First-principles data

scalar-relativistic MP2 gives a pair of neutral Sc and Sn atoms in vacuum (lowest electronic state found, relative to the separate atoms) (remark: not checked against measurements) an interaction energy at a separation of 1.3 Å of 49.97 eV, an interaction energy at a separation of 1.4 Å of 33.20 eV, an interaction energy at a separation of 1.5 Å of 21.85 eV, an interaction energy at a separation of 1.6 Å of 14.22 eV, an interaction energy at a separation of 1.8 Å of 5.559 eV and an interaction energy at a separation of 2 Å of 1.575 eV. rev-vdW-DF2//r2SCAN+rVV10 predicts that the reaction HF(g) → HF(surface, split or whole) on rearranged configuration of a-InGaZnO4 with surface OH after HF adsorption at 5.2 molecules/nm² (1.16 nm² cell) (remark: not checked against measurements; a rebuilt layer, which a real surface needn't reach; one patch of a glass that a learned potential made) has an avg. reaction energy, zero to current coverage of -1.14 eV and a mean differential reaction energy over the coverage step from 3.4 per nm² to this coverage of -0.94 eV.